organosilicate glass (SiCOH) with CH3/Si = 1/3 (Si$_{30}$C$_{10}$O$_{55}$H$_{30}$ model), reaction Si-CH3 + HBr → Si-Br + CH4 of one molecule with one Si-CH3 bond, at one 1.83 Å bond picked for a low transition state, with the attacked Si bonded to 3 O and 1 C, and the leaving C to 3 H and 1 Si at angles of 110°, 110° and 112° to the bond by r2SCAN on r2SCAN+rVV10 geometries (remark: barely checked against measurements; the glass is a bond-switching model; probably about 0.2 eV too low, to judge by coupled cluster on molecules) -> transition-state energy (relative to the free gas and the empty glass) 1.63 eV, activation barrier (from the molecule's lowest state beside the bond) 1.62 eV